Crystal & Functional & a$_{iso}$(¹³C) at C1 [MHz] & Number of nuclear memories per center & Inhomogeneous dephasing time T$_{2}$* [µs] & T$_{2}$,echo [ms] \\
\hline
NV⁻ in diamond with back Si at (+0.1, +0.1, 0)% strain, 0.53% ¹³C and 10% ²⁹Si & our DFT code (PBE, 216 sites) and PyCCE & 129 & 0.278 & 3.58 & 1.83 \\
NV⁻ in 3C-SiC with back Sn, 1.9% ¹³C and 1.8% ²⁹Si & VASP (PBE) and PyCCE & 60.1 & 0.325 & 2.59 & 1.72 \\